First-principles data

wurtzite GaN [P63mc], Pb on Ga's site, net spin 0 μB at charge +1 and 1 μB at charge 0 by HISS => ΔQ (+1/0) 1.16 amu^½ Å, peak atomic displacement for the +1/0 charge-state pair 0.15 Å
low quartz (silica), mercury substituting for silicon (HgSi), spin magnetic moments of 0 and 1 μB in charge states 0 and -1, respectively, metastable in charge state -1 by DD-r²SCAN => ΔQ (0/-1) 11.29 amu^½ Å, peak atomic displacement for the 0/-1 charge-state pair 1.31 Å
AlN (aluminum nitride), nitrogen-on-aluminum antisite defect (NAl), M_tot = 1 μ_B at q = -1, M_tot = 2 μ_B at q = -2 by DFT-HSE06 => ΔQ (-1/-2) 5.06 amu^½ Å, peak atomic displacement for the -1/-2 charge-state pair 0.98 Å
β-silicon nitride, interstitial carbon (C_{i}), spin magnetic moments of 1 and 2 μB in charge states +1 and 0, respectively, metastable in charge state +1 by HISS => ΔQ (+1/0) 8.50 amu^½ Å, peak atomic displacement for the +1/0 charge-state pair 1.98 Å
monoclinic hafnium oxide, phosphorus substituting for oxygen (PO), 4-fold Hf-coordinated O site, mean distance 2.20 Å, total magnetic moment 0 μB for q = +3 and 1 μB for q = +2, metastable configuration for q = +2 by HISS (remark: it has rearranged away from the named sites; one charge is never the lowest (negative U)) => ΔQ (+3/+2) 3.46 amu^½ Å, peak atomic displacement for the +3/+2 charge-state pair 0.24 Å
O DB with two Hf back bonds near the amorphous HfO2/monolayer WS2 interface, 1.2 Å into the a-HfO2 from interface 1 by HSE06+D3(BJ) (remark: one site in one model; one charge is only metastable; the glass itself may hold the carrier; this method missed its lab check; includes rebonding) => ΔQ (+1/-1) 18.2 amu^½ Å
α-alumina [R-3c], iridium substituting for aluminum (IrAl), M_tot = 1 μ_B at q = -1, M_tot = 2 μ_B at q = -2 by DFT-r2SCAN (remark: one charge is never the lowest (negative U); the spin is unsure) => ΔQ (-1/-2) 3.02 amu^½ Å, peak atomic displacement for the -1/-2 charge-state pair 0.17 Å
β-Ga2O3 [C2/m], Cu on Ga's site, on the Ga site with 6 O neighbours at a mean 2.00 Å, net spin 2 μB at charge 0 and 1 μB at charge -1 by HISS => ΔQ (0/-1) 1.85 amu^½ Å, peak atomic displacement for the 0/-1 charge-state pair 0.18 Å
a-SiO2/a-InGaZnO4 interface with a nearby oxygen vacancy, within a-SiO2, 3.0 Å beyond interface 2, first shell of 2 Si by DFT-HSE06 (remark: one site in one model; a metastable level; this method missed its lab check; includes rebonding) => ΔQ (+1/0) 15.6 amu^½ Å
interstitial H near the SiO2/Si0.75Ge0.25(001) interface, with Si0.75Ge0.25 strained to match Si, site in a-SiO2 at 1.9 Å from interface no. 2, bound to 1 O in the +1 state and to 1 Si in the -1 state by DFT-HSE06 (remark: one site in one model; a metastable level; a lower state of another sort isn't counted; the H stays a proton, with its electrons on the stack's own atoms; its depth differs with its charge; this method missed its lab check; includes rebonding) => ΔQ (0/-1) 9.5 amu^½ Å
monoclinic zirconia, sulfur substituting for oxygen (SO), 3-fold Zr-coordinated O site, mean distance 2.09 Å, total magnetic moment 0 μB for q = +6 and 1 μB for q = +5, metastable configuration for q = +6 by DFT-HSE06 (remark: it has rearranged away from the named sites; one charge is never the lowest (negative U); an unsure charge correction) => ΔQ (+6/+5) 10.25 amu^½ Å, peak atomic displacement for the +6/+5 charge-state pair 1.99 Å
H interstitial at the interface of coherently strained Si0.75Ge0.25 on Si(001), 8.3-Å depth in Si0.75Ge0.25 relative to interface 1, 2 Si first neighbours at q = +1 versus 1 at q = -1 by DFT-HSE06 (remark: one site in one model; this method missed its lab check; includes rebonding) => ΔQ (+1/-1) 5.4 amu^½ Å
interstitial H near the interface of SiO2 on Si(111), 5.3 Å into the amorphous SiO2 from interface 2, bonded to 1 O at charge +1, bonded to 1 Si at charge -1 by DFT-HSE06 (remark: one site in one model; this method missed its lab check; includes rebonding) => ΔQ (+1/-1) 8.5 amu^½ Å
4H-silicon carbide [P63mc], interstitial silver (Ag_{i}), spin magnetic moments of 1 and 0 μB in charge states +2 and +1, respectively, metastable in charge state +1 by HISS => ΔQ (+2/+1) 0.71 amu^½ Å, peak atomic displacement for the +2/+1 charge-state pair 0.06 Å
Si (silicon), pair made of arsenic on a lattice site and interstitial carbon (As_{Si}–C_{i}), spin magnetic moments of 0 and 1 μB in charge states +1 and 0, respectively, metastable in charge state 0 by HISS => ΔQ (+1/0) 1.36 amu^½ Å, peak atomic displacement for the +1/0 charge-state pair 0.22 Å
wurtzite ZnO [P63mc], interstitial N, net spin 0 μB at charge +3 and 1 μB at charge +2 by DFT-r2SCAN (remark: the same atoms are lower as another defect; one charge is never the lowest (negative U); one charge would lose its carrier to a band) => ΔQ (+3/+2) 4.41 amu^½ Å, peak atomic displacement for the +3/+2 charge-state pair 0.24 Å
diamond-cubic Ge [Fd-3m], Mn on Ge's site, net spin 3 μB at charge 0 and 4 μB at charge -1 by HISS (remark: may be a broken-symmetry spin state) => ΔQ (0/-1) 1.84 amu^½ Å, peak atomic displacement for the 0/-1 charge-state pair 0.08 Å
InGaZnO4 [P2/m], vacancy of O next to a vacancy of Zn, with its cations ordered, on the O site with 2 Ga + 2 Zn neighbours at a mean 1.99 Å, net spin 0 μB at charge +2 and 1 μB at charge +1, in a metastable form at charge +2 by DD-r²SCAN (remark: may be a broken-symmetry spin state; one charge is never the lowest (negative U)) => ΔQ (+2/+1) 5.69 amu^½ Å, peak atomic displacement for the +2/+1 charge-state pair 0.30 Å
diamond (carbon), germanium–vacancy pair (GeC–VC), M_tot = 2 μ_B at q = 0, M_tot = 1 μ_B at q = -1 by DFT-HSE06 => ΔQ (0/-1) 0.22 amu^½ Å, peak atomic displacement for the 0/-1 charge-state pair 0.02 Å
oxygen vacancy (V_O) in the vicinity of the β-Ga2O3(-201)/amorphous SiO2 interface, within a-SiO2, 1.4 Å beyond interface 1, first shell of 2 Si by DFT-HSE06 (remark: one site in one model; not converged with the cell's size; this method missed its lab check; includes rebonding) => ΔQ (+2/0) 19.3 amu^½ Å
V_O near the orthorhombic Hf0.5Zr0.5O2(100)/amorphous SiO2 interface, 1.8 Å from interface 1 on the o-Hf0.5Zr0.5O2 side, site with 2 Hf and 1 Zr neighbours by DFT-HSE06 (remark: one site in one model; the defect moves or rebonds away from this site; this method missed its lab check; includes rebonding) => ΔQ (+2/0) 17.0 amu^½ Å
interstitial O near the interface of Al2O3 on GaN(0001), 3.1 Å into the amorphous Al2O3 from interface 1, the Ga face, (0001), of GaN against Al2O3, bonded to 2 Al + 1 O at charge 0, bonded to 3 Al at charge -2 by DFT-HSE06 (remark: one site in one model; a metastable level; this method missed its lab check; includes rebonding) => ΔQ (0/-1) 5.0 amu^½ Å
V_N near the interfaces of Si3N4 on polar-terminated Al0.25Ga0.75N, interface 2: N-polar Al0.25Ga0.75N(000-1) against Si3N4, site 3.3 Å into Al0.25Ga0.75N with 1 Al and 3 Ga neighbours by DFT-HSE06 (remark: one site in one model; not converged with the cell's size; this method missed its lab check; includes rebonding) => ΔQ (+3/+1) 10.1 amu^½ Å
HfZrO4 (HZO) [Pc], platinum substituting for hafnium (PtHf), spin magnetic moments of 0 and 1 μB in charge states -2 and -3, respectively, metastable in charge state -2 by DFT-HSE06 (remark: it has rearranged away from the named sites; one charge is never the lowest (negative U)) => ΔQ (-2/-3) 3.84 amu^½ Å, peak atomic displacement for the -2/-3 charge-state pair 0.52 Å
bixbyite indium oxide [Ia-3], nickel substituting for indium (NiIn), at the In site with 6 O neighbors (average distance 2.18 Å), spin moment 1 μB in the 0 charge state and 2 μB in the -1 charge state by DD-r²SCAN => ΔQ (0/-1) 2.28 amu^½ Å, peak atomic displacement for the 0/-1 charge-state pair 0.20 Å
CuAu-I ordered InGaAs2 [P-4m2], indium vacancy defect (VIn), M_tot = 2 μ_B at q = -1, M_tot = 1 μ_B at q = -2 by DFT-HSE06 => ΔQ (-1/-2) 3.31 amu^½ Å, peak atomic displacement for the -1/-2 charge-state pair 0.11 Å